Simulation summary

Formula; Space group; Case; Functional; Remark; Result
VCo5; C2/m; -; PBEsol; doubtful; net magnetic moment 0.78 μB per atom
Sn4Ge4Se7S5; P1; -; r²SCAN; doubtful: it includes the strain energy of another functional's geometry; formation energy -0.40 eV per atom
Bi2Ge2O7; C2/m; -; HSE06; -; shortest distance between two atoms 1.741 Å
ZrYGe(001); I4/mmm; slab thickness = 7.9 Å; vdW-DF3-opt1; doubtful: it includes the strain energy of another functional's geometry; surface energy 1.04 J/m²
Ta3CN2; P-6m2; O at the C position, substituted fraction x = 1/8; PBEsol; -; substitution energy -4.03 eV
B8 magnesium telluride; -; Re at the Mg position, substituted fraction x = 1/18; r²SCAN; -; substitution energy 4.84 eV
HgCuAgGeSe4; I-4; neutral Se vacancy, supercell size: 32 atoms, reference: pure elements; PBEsol; -; formation energy 1.58 eV
GaPtGe; F-43m; Au at the Pt position, substituted fraction x = 1/8; HSE06; doubtful; substitution energy 1.37 eV
Al2Co4NbTi; P-4m2; -; HSE12s; -; density of states within about 0.4 eV of the Fermi level 0.615 states/eV per atom
Au3Hf2(110); P4/nmm; slab thickness = 9.9 Å; r²SCAN; -; surface energy 1.44 J/m²
AgRhGeS4; Imma; neutral S-on-Ge antisite, 28-atom cell, from the pure elements; r²SCAN; -; formation energy 2.92 eV
Al5Sc4Ba(110); P4/mmm; slab thickness = 9.8 Å; PET-MAD-S 1.6 (machine-learned potential); -; surface energy 1.06 J/m²
Al2Ag4La; -; slab cut parallel to the (100) plane, ≈10-Å-thick layer with the outermost Ag substituted by Cu, indices in the ordered crystal's lattice basis; HSEsol; doubtful; density of states within about 0.2 eV of the Fermi level 0.383 states/eV per atom
ScRuRh2B; P4/mmm; neutral H interstitial, 30-atom cell, from the pure elements; HSE06; doubtful: it includes the strain energy of another functional's geometry; formation energy -0.57 eV
Au2CuZn4; R-3m; (0001) surface, 6.8 Å film; HSEsol; doubtful: it includes the strain energy of another functional's geometry; surface energy 1.02 J/m²
Cu8Cr(100); I4/mmm; slab thickness = 7.6 Å; PBEsol; doubtful: the result may have an error that comes from the set-up or the analysis; largest spin moment on one atom 3.109 μB
Pb3SnSe2Te2; Imm2; -; HSE06; -; median energy of the optical transitions 2.431 eV
Ni3Co; P4/mmm; -; PBEsol; -; lowest optical phonon at the zone centre (negative if imaginary) 163.1 cm⁻¹
GaFe4Ti5; P4/mmm; neutral Fe-on-Ti antisite defect (site 3 of 3), 40-atom host supercell; MS-B86bl; -; "density of states within about 0.4 eV of the Fermi level 0.478 states/eV per atom; spin polarisation near the Fermi level 6.40 %; net spin moment of the cell 3.299 μB; largest spin moment on one atom 2.588 μB"
ZnFeTi4; P4/mmm; -; PBEsol; without LO-TO splitting; highest zone-center phonon frequency 340 cm⁻¹
AlGaIr2Ca2(001); C2/c; slab thickness = 6.2 Å; SG4; -; work function 3.57 eV
AlGaCu2Co2Ti2; P-4m2; -; r²SCAN; -; density of states within about 0.4 eV of the Fermi level 0.736 states/eV per atom
CoGaZr4; I422; -; TM; -; volume 18.9 Å³ per atom
YCo2Zn10; C2/m; -; r²SCAN+rVV10; -; "density of states within about 0.4 eV of the Fermi level 0.360 states/eV per atom; spin polarisation near the Fermi level -0.99 %; largest spin moment on one atom 1.549 μB"
Sn2BaF5I; Pmma; -; HSE06; -; "calculated widest gap near the Fermi level 3.385 eV; calculated gap between filled and empty levels 3.385 eV"
Hf2Si; -; (10-10) film, about 12 Å thick, with Ta for the outermost Hf; HSE06; -; work function 4.17 eV
In2B2PAs3(010); Cm; slab thickness = 5.6 Å; r²SCAN+D3(BJ)-ATM; -; electron affinity 4.86 eV
Zr2Al3; P4/m; (110) surface, 14.0 Å film; EAM (force field); -; surface energy 1.32 J/m²
K6Pt3Ge2C16N18; P1; close pair; PBEsol; -; interaction energy of the pair (negative for attraction) 0.013 eV
Al5Ni2PtCo2(101); P4/mmm; slab thickness = 8.3 Å; PBEsol; -; surface energy 2.51 J/m²
CoNi2Zn; R-3m; (10-10) surface, 5.1 Å film; r²SCAN; -; work function 4.49 eV
ZnNi3C; Pm-3m; Li at the Zn position, substituted fraction x = 1/8; PET-OMAD-S (machine-learned potential); -; substitution energy -0.10 eV